## rhombohedral AlZn2AuY4 (No. 166)
GGA-PBEsol results
volume: 22.2 Å³/atom

## monoclinic VF4 (No. 14)
rVV10 results
maximum spin magnetic moment on a single atom: 0.803 μB

## tetragonal TaRb2SBr5 (No. 107)
r²SCAN results
calculated energy band gap: 2.03 eV

## tetragonal ZrMgN2 (No. 141)
HSE results
lowest zone-center optical phonon frequency (negative if imaginary): 179.1 cm^-1

## orthorhombic CoPtMo2 (No. 25)
GGA-PBEsol results
v_t (polycrystal): 3.344 km s⁻¹
Debye temperature from elastic constants: 462.6 K

## FeGe2 (I4/mcm), -2.4% uniaxial strain along [001], other dimensions held
PET-OMat-S (machine-learned potential) results
remark: without LO-TO splitting
ω_max(Γ): 314 cm^-1

## rhombohedral BiNaSTe (No. 160)
GGA-PBEsol results
volume: 27.6 Å³/atom

## trigonal In2AgAuPd (No. 156)
MACE-MPA-0 (machine-learned potential) results
elastic stiffness constant C11: 94.54 GPa
elastic stiffness constant C12: 76.83 GPa
elastic stiffness constant C13: 49.06 GPa
elastic stiffness constant C33: 137.7 GPa
elastic stiffness constant C44: 18.56 GPa

## rhombohedral ScCdAsSe (No. 160)
TPSS results
calculated energy band gap: 1.66 eV

## tetragonal MoVN (No. 129), at the lattice parameters of TaMoN
PBEsol+DMFT results
calculated energy band gap: 0.00 eV

## tetragonal AgNi2V (No. 123)
r²SCAN results
density of electronic states g(E) within roughly 0.2 eV on either side of the Fermi level: 0.938 states/eV per atom

## L12 TiPd3 (Pm-3m)
r²SCAN results
density of electronic states g(E) within roughly 0.2 eV on either side of the Fermi level: 0.509 states/eV per atom
average band velocity magnitude at E_F: 2.244 10⁵ m/s